First-principles data

Formula; Case; Functional; Remark; Result
C on Si's site near the interface of nitrided SiO2 on 4H-SiC(11-20); 4H-SiC side of interface 2, depth 3.7 Å, site with 4 C neighbors; HSE; "one site in one model; one charge is only metastable; this method missed its lab check"; "transition level above valence band of amorphous SiO2 (0/-1) 5.91 eV; transition level below conduction band of amorphous SiO2 (0/-1) 1.56 eV; transition level above valence band of 4H-SiC (-1/-2) 3.38 eV; transition level below conduction band of 4H-SiC (-1/-2) -0.24 eV; transition level above valence band of amorphous SiO2 (-1/-2) 5.97 eV; transition level below conduction band of amorphous SiO2 (-1/-2) 1.50 eV"
Si dangling bond with mixed back-bonding (two O, one Si) near SiO2-covered Si(001), model 2; 0.9 Å from interface 1 on the amorphous SiO2 side; HSE; "one site in one model; one charge is only metastable; the defect moves or rebonds away from this site; a nearby site is lower; a lower state of another sort isn't counted; this method missed its lab check"; "transition level above valence band of amorphous SiO2 (+1/-1) 5.30 eV; transition level below conduction band of amorphous SiO2 (+1/-1) 2.18 eV"